Simulation summary

compound & case & functional & remark & result \\
\hline
monoclinic P21/c phase of ZrO2 with 12.5% substitutional Mo on the cation sublattice, compensated by vacancies on 6.25% of the same sublattice & no applied stress, one SQS realization with cell contents Zr26Mo4O64 & LDA & - & ⟨ε^S⟩, static relative permittivity 21.2; minimum principal static dielectric constant (clamped, constant strain) 17.3; intermediate principal static dielectric constant (strain-clamped) 23.1; ε_max^S (static, largest principal value) 23.4 \\
tetragonal (P42/nmc) ZrO2 with Al on 12.5% of the cation sites and Ta on 12.5% of the cation sites & stress-free, one quasi-random Zr24Al4Ta4O64 cell & LDA & the same calculation in r2SCAN+rVV10 missed its lab check; the tetragonal cell is distorted, and is tetragonal only on average; the cell is held, and may deform if free & ⟨ε^S⟩, static relative permittivity 41.2; minimum principal static dielectric constant (clamped, constant strain) 21.9; intermediate principal static dielectric constant (strain-clamped) 48.1; ε_max^S (static, largest principal value) 53.5 \\
monoclinic (P21/c) HfO2 with Y on 6.25% of the cation sites and Nb on 6.25% of the cation sites & stress-free, one quasi-random Hf28Y2Nb2O64 cell & LDA & - & ⟨ε^S⟩, static relative permittivity 18.3; minimum principal static dielectric constant (clamped, constant strain) 14.8; intermediate principal static dielectric constant (strain-clamped) 19.1; ε_max^S (static, largest principal value) 21.1 \\
monoclinic (P21/c) Hf0.5Zr0.5O2 with Ce on 6.25% of the cation sites & clamped to the polar phase's (001) plane at 0% biaxial strain, in its own lowest orientation, one quasi-random Hf15Zr15Ce2O64 cell & r2SCAN & not checked against measurements & ⟨ε^S⟩, static relative permittivity 19.8; static ε^S_33 in the film frame, long axis along the normal and twofold axis in the plane 16.8; average high-frequency dielectric constant ε_∞ 4.85; minimum principal static dielectric constant (clamped, constant strain) 16.5; intermediate principal static dielectric constant (strain-clamped) 21.2; ε_max^S (static, largest principal value) 21.9 \\
polar orthorhombic (Pca21) HfO2 with La on 6.25% of the cation sites and Ta on 6.25% of the cation sites & (001) film at -2% biaxial strain, one quasi-random Hf28La2Ta2O64 cell & r2SCAN & not checked against measurements & ⟨ε^S⟩, static relative permittivity 21.9; low-frequency dielectric constant along the growth direction at constant strain 23.1; average high-frequency dielectric constant ε_∞ 4.78; static dielectric constant along the long a axis at fixed strain 19.3; b-axis static k value at fixed strain 23.4; static dielectric constant along the polar c axis at fixed strain 23.1 \\
Sc,F-codoped polar orthorhombic ZrO2 (Pca2₁) with Sc on 12.5% of cation sites and F on 6.25% of anion sites & no applied stress, one SQS realization with cell contents Zr28Sc4O60F4 & PBEsol & - & ⟨ε^S⟩, static relative permittivity 24.6; static dielectric constant along the long a axis at fixed strain 21.4; b-axis static k value at fixed strain 25.9; static dielectric constant along the polar c axis at fixed strain 26.4 \\
tetragonal (P42/nmc) Hf0.5Zr0.5O2 with Mg on 6.25% of the cation sites and compensating vacancies on 3.12% of the O sites & clamped to the polar phase's (001) plane at 0% biaxial strain, in its own lowest orientation, one quasi-random Hf15Zr15Mg2O62 cell & r2SCAN+rVV10 & this method missed its lab check; the tetragonal cell is distorted, and is tetragonal only on average & ⟨ε^S⟩, static relative permittivity 33.5; static permittivity normal to the film at fixed strain, with its fourfold axis in the film's plane 40.3; minimum principal static dielectric constant (clamped, constant strain) 20.0; intermediate principal static dielectric constant (strain-clamped) 38.7; ε_max^S (static, largest principal value) 41.8 \\
rutile TiO2 with 2 Al for Ti and 1 O vacancy in 8 formula units & lowest arrangement found, (100) film at +2% biaxial strain, space group P1, the ideal rutile cell's axes, single domain at 0 K and fixed strain & r2SCAN+rVV10 with PBEsol's Born charges and ε∞ & this method missed its lab check; undoped rutile TiO2 comes out much too soft & directionally averaged static relative permittivity ε_r 48.9; out-of-plane static κ 28.1; zero-frequency relative permittivity along a 28.1; b-axis static dielectric constant 30.8; zero-frequency relative permittivity for E ∥ c 87.6 \\
P42/nmc tetragonal ZrO2 containing 3.12% lanthanum and 3.12% niobium on the metal sites & no applied stress, one SQS realization with cell contents Zr30LaNbO64 & r2SCAN+rVV10 & this method missed its lab check & ⟨ε^S⟩, static relative permittivity 49.9; minimum principal static dielectric constant (clamped, constant strain) 19.2; intermediate principal static dielectric constant (strain-clamped) 61.8; ε_max^S (static, largest principal value) 68.7 \\
polar orthorhombic ZrO2 (space group Pca2₁) & (111) film, equibiaxial strain -2% (tensile positive) & r2SCAN & not checked against measurements & ⟨ε^S⟩, static relative permittivity 24.5; low-frequency dielectric constant along the growth direction at constant strain 25.9; average high-frequency dielectric constant ε_∞ 5.05; static dielectric constant along the long a axis at fixed strain 20.8; b-axis static k value at fixed strain 25.9; static dielectric constant along the polar c axis at fixed strain 26.8 \\
polar Pca2₁ phase of ZrO2 with 6.25 cat.% La and 3.12 cat.% Mo & no applied stress, one SQS realization with cell contents Zr29La2MoO64 & r2SCAN & - & ⟨ε^S⟩, static relative permittivity 28.9; static dielectric constant along the long a axis at fixed strain 23.5; b-axis static k value at fixed strain 31.3; static dielectric constant along the polar c axis at fixed strain 31.8 \\
P21/c Hf0.5Zr0.5O2 & in-plane lattice fixed to the polar phase's (011) plane at +2% biaxial strain, most stable orientation of this phase, one Hf16Zr16O64 special quasirandom structure & r2SCAN+rVV10 & not checked against measurements & ⟨ε^S⟩, static relative permittivity 20.7; static permittivity normal to the film (at fixed strain, with its long axis at about 45° to the film's normal, its twofold axis in the film's plane and the normal within its obtuse angle) 22.3; average high-frequency dielectric constant ε_∞ 4.95; minimum principal static dielectric constant (clamped, constant strain) 18.5; intermediate principal static dielectric constant (strain-clamped) 21.2; ε_max^S (static, largest principal value) 22.4 \\
yttrium-doped tetragonal HfO2 (P42/nmc) with a dopant cation fraction of 12.5%, compensating oxygen vacancies at a site fraction of 3.12% and the dopants filling neighboring cation planes one by one along the polar phase's c direction & fully relaxed Hf28Y4O62 supercell & PBEsol & the same calculation in r2SCAN+rVV10 missed its lab check; the tetragonal cell is distorted, and is tetragonal only on average & ⟨ε^S⟩, static relative permittivity 29.8; minimum principal static dielectric constant (clamped, constant strain) 24.8; intermediate principal static dielectric constant (strain-clamped) 31.7; ε_max^S (static, largest principal value) 32.7 \\
Pca21-phase ZrO2 doped with 6.25% La and 3.12% Ce (cation-site basis) and containing 1.56% compensating O vacancies (O-site basis) & no applied stress, one SQS realization with cell contents Zr29La2CeO63 & LDA & - & ⟨ε^S⟩, static relative permittivity 27.2; static dielectric constant along the long a axis at fixed strain 22.6; b-axis static k value at fixed strain 28.1; static dielectric constant along the polar c axis at fixed strain 30.9 \\
rutile-structured TiO2 & monodomain epitaxial (001) film, misfit strain -1%, P42/mnm symmetry, a ≤ b in the ideal rutile setting, at 0 K and constant strain & r2SCAN+rVV10 with PBEsol's Born charges and ε∞ & this method missed its lab check; functionals disagree over twofold along one direction; undoped rutile TiO2 comes out much too soft & directionally averaged static relative permittivity ε_r 238; out-of-plane static κ 321; zero-frequency relative permittivity along a 196; b-axis static dielectric constant 196; zero-frequency relative permittivity for E ∥ c 321 \\
polar orthorhombic (Pca21) HfO2 with Al on 6.25% of the cation sites and compensating vacancies on 1.56% of the O sites & (001) film at -2% biaxial strain, one quasi-random Hf30Al2O63 cell & r2SCAN+rVV10 & not checked against measurements & ⟨ε^S⟩, static relative permittivity 21.4; low-frequency dielectric constant along the growth direction at constant strain 25.0; average high-frequency dielectric constant ε_∞ 4.66; static dielectric constant along the long a axis at fixed strain 18.3; b-axis static k value at fixed strain 21.1; static dielectric constant along the polar c axis at fixed strain 25.0 \\
monoclinic ZrO2, space group P21/c, with Gd on 3.12% and Nb on 3.12% of cation sites & no applied stress, one SQS realization with cell contents Zr30GdNbO64 & LDA & - & ⟨ε^S⟩, static relative permittivity 19.9; minimum principal static dielectric constant (clamped, constant strain) 16.1; intermediate principal static dielectric constant (strain-clamped) 20.8; ε_max^S (static, largest principal value) 22.8 \\
Pca2₁ ZrO2 with 9.38% Zn on cation sites, compensated by vacancies on 4.69% of O sites & no applied stress, one SQS realization with cell contents Zr29Zn3O61 & r2SCAN & - & ⟨ε^S⟩, static relative permittivity 25.0; static dielectric constant along the long a axis at fixed strain 22.2; b-axis static k value at fixed strain 25.5; static dielectric constant along the polar c axis at fixed strain 27.4 \\
Pca2₁ ZrO2 with 12.5% Y on cation sites, compensated by vacancies on 3.12% of O sites & (111) film, +2% epitaxial strain, one Zr28Y4O62 SQS supercell & r2SCAN+rVV10 & not checked against measurements; the polar phase is strongly distorted; a more distorted form of the stress-free polar phase is lower; linear only in small fields & ⟨ε^S⟩, static relative permittivity 35.5; low-frequency dielectric constant along the growth direction at constant strain 35.2; static dielectric constant along the long a axis at fixed strain 22.2; b-axis static k value at fixed strain 29.8; static dielectric constant along the polar c axis at fixed strain 54.6 \\
Hf0.5Zr0.5O2 in the tetragonal P42/nmc structure with Be replacing 3.12% of the cations, charge-balanced by vacancies on 1.56% of the O sites & in-plane lattice fixed to the polar phase's (111) plane at -2% biaxial strain, most stable orientation of this phase, one Zr16Hf15BeO63 special quasirandom structure & r2SCAN+rVV10 & this method missed its lab check; the tetragonal cell is distorted, and is tetragonal only on average & ⟨ε^S⟩, static relative permittivity 32.2; clamped out-of-plane static dielectric constant, with the fourfold axis tilted about 55° from the normal 29.1; minimum principal static dielectric constant (clamped, constant strain) 17.9; intermediate principal static dielectric constant (strain-clamped) 32.8; ε_max^S (static, largest principal value) 45.8 \\
monoclinic (P21/c) ZrO2 with Al on 3.12% of the cation sites and F on 1.56% of the anion sites & stress-free, one quasi-random Zr31AlO63F cell & LDA & - & ⟨ε^S⟩, static relative permittivity 19.2; minimum principal static dielectric constant (clamped, constant strain) 15.8; intermediate principal static dielectric constant (strain-clamped) 20.2; ε_max^S (static, largest principal value) 21.5 \\
ZrO2 with the monoclinic P21/c structure, La acceptors on 6.25% of the cation sublattice, O-site vacancies (1.56%) providing charge compensation & in-plane lattice fixed to the polar phase's (001) plane at -1% biaxial strain, most stable orientation of this phase, one Zr30La2O63 special quasirandom structure & LDA & not checked against measurements & ⟨ε^S⟩, static relative permittivity 19.6; static ε^S_33 in the film frame, long axis along the normal and twofold axis in the plane 16.7; average high-frequency dielectric constant ε_∞ 5.31; minimum principal static dielectric constant (clamped, constant strain) 16.6; intermediate principal static dielectric constant (strain-clamped) 20.6; ε_max^S (static, largest principal value) 21.7 \\
Pca2₁ ZrO2 with 3.12% Mn on cation sites, compensated by vacancies on 1.56% of O sites & no applied stress, one SQS realization with cell contents Zr31MnO63 & HSE06 & - & ⟨ε^S⟩, static relative permittivity 24.7; static dielectric constant along the long a axis at fixed strain 20.9; b-axis static k value at fixed strain 26.1; static dielectric constant along the polar c axis at fixed strain 27.0 \\
monoclinic (P21/c) HfO2 with La on 12.5% of the cation sites and compensating vacancies on 3.12% of the O sites, with the dopants clustered on neighbouring sites & fully relaxed Hf28La4O62 supercell & r2SCAN & - & ⟨ε^S⟩, static relative permittivity 22.0; minimum principal static dielectric constant (clamped, constant strain) 18.0; intermediate principal static dielectric constant (strain-clamped) 21.5; ε_max^S (static, largest principal value) 26.6 \\
perovskite-structured GdScO3 & (001) thin film, -1% in-plane biaxial strain, P21/m, pseudocubic setting with a ≤ b, single domain, clamped cell, 0 K & r2SCAN+rVV10 with PBEsol's Born charges and ε∞ & not checked against measurements & directionally averaged static relative permittivity ε_r 24.0; out-of-plane static κ 24.6; zero-frequency relative permittivity along a 21.5; b-axis static dielectric constant 26.0; zero-frequency relative permittivity for E ∥ c 24.5 \\
Pca2₁ Hf0.5Zr0.5O2 with 3.12% Mg on cation sites, compensated by vacancies on 1.56% of O sites & (111) film, +1% epitaxial strain, one Zr16Hf15MgO63 SQS supercell & LDA & not checked against measurements & ⟨ε^S⟩, static relative permittivity 23.8; low-frequency dielectric constant along the growth direction at constant strain 23.6; average high-frequency dielectric constant ε_∞ 5.25; static dielectric constant along the long a axis at fixed strain 20.6; b-axis static k value at fixed strain 25.8; static dielectric constant along the polar c axis at fixed strain 25.1 \\
Pca2₁ ZrO2 with 3.12% Ba on cation sites, compensated by vacancies on 1.56% of O sites & (111) film, -3% epitaxial strain, one Zr31BaO63 SQS supercell & r2SCAN+rVV10 & not checked against measurements & ⟨ε^S⟩, static relative permittivity 24.2; low-frequency dielectric constant along the growth direction at constant strain 26.0; average high-frequency dielectric constant ε_∞ 5.05; static dielectric constant along the long a axis at fixed strain 20.3; b-axis static k value at fixed strain 23.6; static dielectric constant along the polar c axis at fixed strain 28.7 \\
monoclinic (P21/c) HfO2 with Y on 12.5% of the cation sites and compensating vacancies on 3.12% of the O sites & stress-free, one quasi-random Hf28Y4O62 cell & r2SCAN & - & ⟨ε^S⟩, static relative permittivity 17.5; minimum principal static dielectric constant (clamped, constant strain) 15.1; intermediate principal static dielectric constant (strain-clamped) 17.8; ε_max^S (static, largest principal value) 19.4 \\
rutile-structured TiO2 & fully strained epitaxial (100) film on WO2, C2 phase, ideal rutile axes, monodomain, T = 0 K, fixed strain & LDA & the same calculation in r2SCAN+rVV10 missed its lab check; one mode may be slightly unstable; undoped rutile TiO2 comes out much too soft & directionally averaged static relative permittivity ε_r 133; out-of-plane static κ 79.8; zero-frequency relative permittivity along a 79.8; b-axis static dielectric constant 148; zero-frequency relative permittivity for E ∥ c 170 \\
monoclinic HfO2, space group P21/c, with Y on 6.25% and Nb on 6.25% of cation sites & in-plane lattice fixed to the polar phase's (001) plane at 0% biaxial strain, most stable orientation of this phase, one Hf28Y2Nb2O64 special quasirandom structure & LDA & not checked against measurements & ⟨ε^S⟩, static relative permittivity 18.3; static ε^S_33 in the film frame, long axis along the normal and twofold axis in the plane 15.0; average high-frequency dielectric constant ε_∞ 5.10; minimum principal static dielectric constant (clamped, constant strain) 14.7; intermediate principal static dielectric constant (strain-clamped) 19.5; ε_max^S (static, largest principal value) 20.6 \\
polar Pca2₁ phase of Hf0.5Zr0.5O2 with 3.12 cat.% La and 3.12 cat.% Ta & no applied stress, one SQS realization with cell contents Hf15Zr15LaTaO64 & PBEsol & - & ⟨ε^S⟩, static relative permittivity 25.2; static dielectric constant along the long a axis at fixed strain 22.0; b-axis static k value at fixed strain 27.9; static dielectric constant along the polar c axis at fixed strain 25.7 \\
Ti-doped polar orthorhombic Hf0.5Zr0.5O2 (Pca2₁) with Ti on 6.25% of cation sites & (111) film, -2% epitaxial strain, one Hf15Zr15Ti2O64 SQS supercell & LDA & not checked against measurements & ⟨ε^S⟩, static relative permittivity 23.0; low-frequency dielectric constant along the growth direction at constant strain 24.5; average high-frequency dielectric constant ε_∞ 5.49; static dielectric constant along the long a axis at fixed strain 20.4; b-axis static k value at fixed strain 25.2; static dielectric constant along the polar c axis at fixed strain 23.6 \\